cubic NbCrMnGa [F4̄3m, No. 216]; r2SCAN; bulk modulus K 176 GPa
monoclinic BaB₂Se₄ [Cc, No. 9]; r²SCAN+rVV10; bulk modulus K 32 GPa